Computed values

TlAsTe2 in R3m, (11-20) surface, 6.2 Å film by PBEsol => ionization potential 4.63 eV
triclinic BaBi2F12 in P-1, two-dimensional crystal, layer count 1 by HISS (remark: doubtful) => hole mass (harmonic mean over directions) 5.308 m_e
YPd3Au4 in I4/mmm by r2SCAN => density of states within about 0.2 eV of the Fermi level 0.485 states/eV per atom
Cd3HgZn4S8 in Pm, Au substituting for Zn (site 1 of 4), 1 in 8 by r²SCAN+rVV10 => substitution energy 2.91 eV
orthorhombic Ca4AuSnN2 (010) surface in Amm2, 5.2 Å slab by HSE06 (remark: doubtful: it includes the strain energy of another functional's geometry) => surface energy 1.17 J/m²
tetragonal TiSiC2 in P-4m2 by MACE-MPA-0 (machine-learned potential) => bulk modulus 169 GPa
cubic VPt3 in Pm-3m, vanadium-site Sr, sublattice concentration 1/8 by MACE-MPA-0 (machine-learned potential) => substitution energy 0.72 eV
orthorhombic Bi2InSbTe6 in Imm2 by r2SCAN => density of states within about 0.2 eV of the Fermi level 0.528 states/eV per atom
tetragonal europium dicarbide in I4/mmm by HISS => density of states within about 0.2 eV of the Fermi level 0.305 states/eV per atom, spin polarisation near the Fermi level 89.13 %, largest spin moment on one atom 6.760 μB
Zr5C3N2 in R-3m, neutral N vacancy, 40-atom cell by r2SCAN => density of states within about 0.4 eV of the Fermi level 0.212 states/eV per atom
infinite-layer SrCuO2 in P4/mmm, Gd substituting for Sr, 1 in 8 by PBEsol (remark: doubtful) => substitution energy -2.57 eV
tetragonal MnAl3 (100) surface in P42/mnm, 15.5 Å slab by r²SCAN+rVV10 => work function 3.78 eV
hexagonal AlB2N3 in P63/mcm, two-dimensional crystal, layer count 1 by rVV10 => ionization potential 5.48 eV
tetragonal ordered SrAg2Sb0.5As1.5 in P-4m2 by r2SCAN => lattice constant a 4.464 Å, lattice constant c 11.64 Å
tetragonal hafnium oxide, Hf-site Ce, sublattice concentration 1/8 by HSE06 => computed widest gap near the Fermi level 3.981 eV, computed gap between filled and empty levels 3.981 eV [expt.: undoped HfO2 (monoclinic, P21/c): band gap = 6.0 eV (approximate)]
hexagonal V5Cr in P63/mmc, neutral vanadium vacancy (12-fold site), periodic cell with 36 atoms by r2SCAN => mean outward shift of the defect site's first shell of neighbours -0.054 Å, largest shift of a host atom 0.321 Å
monoclinic Al3In2GaSe6 in Cm by rev-vdW-DF2 (remark: doubtful) => mean electron mass 0.14 electron masses
trigonal Sr3Ga3Ge2TaO14 in P321, Ga-site Pb, sublattice concentration 1/6 by r2SCAN => net spin moment of the cell 1 μB, largest spin moment on one atom 0.176 μB
orthorhombic ordered Sr0.5Ca0.5Y2O4 in Amm2 by r2SCAN => elastic Debye temperature 449.6 K
In2Al5Sb7 in Imm2, neutral Al-on-In antisite, 28-atom cell by PBEsol => mean outward shift of the defect site's first shell of neighbours -0.119 Å, largest shift of a host atom 0.132 Å
monoclinic Zr5S2 (001) surface in C2/c, 9.6 Å slab by BEEF-vdW => density of states within about 0.2 eV of the Fermi level 1.004 states/eV per atom
YNiGe2 in Cmcm, (001) surface, 8.3 Å film by r2SCAN => work function 4.13 eV
hexagonal ordered Sc1.5In0.5N in P63/mmc, N-site C, sublattice concentration 1/12 by r²SCAN+SOC => substitution energy 2.53 eV
tetragonal TiCo3 (100) surface in I4/mmm, 3.6 Å slab by TASK (remark: doubtful) => density of states within about 0.2 eV of the Fermi level 0.936 states/eV per atom, spin polarisation near the Fermi level -53.91 %, largest spin moment on one atom 1.763 μB
trigonal Y6MnAs2 in P31m by HSE06 => density of states within about 0.4 eV of the Fermi level 0.381 states/eV per atom, spin polarisation near the Fermi level -8.31 %, largest spin moment on one atom 3.943 μB
Ti5MoCu2 in I4/mmm, (100) surface, 6.7 Å film by HSE06 (remark: doubtful: it includes the strain energy of another functional's geometry) => surface energy 2.04 J/m²
rhombohedral Sc3IrO6 in R-3, neutral Sc vacancy, periodic cell with 40 atoms by PBEsol => largest spin moment on one atom 0.473 μB
hexagonal GeSb4Te7 in P-3m1, Ir substituting for Ge, 1 in 4 by vdW-DF3-opt2 (remark: doubtful: it includes the strain energy of another functional's geometry) => substitution energy 1.09 eV
orthorhombic BaYAgSe3 (110) surface in Cmcm, 8.1 Å slab by LDA => electron affinity 3.03 eV
trigonal CaLa2Te3 in P-3m1 by r2SCAN => lattice constant a 4.562 Å, lattice constant c 11.23 Å, density 5.751 g/cm³, mean distance to the nearest neighbour 3.189 Å, shortest distance between two atoms 3.188 Å
monoclinic Rh2AsBi in P21/c by PBEsol => density of states within about 0.4 eV of the Fermi level 0.546 states/eV per atom
orthorhombic YAsO (100) surface in Imm2, 5.9 Å slab by SevenNet-l3i5 (machine-learned potential) (remark: doubtful: the cell's symmetry or starting geometry may have kept it from a lower structure) => surface energy 0.96 J/m²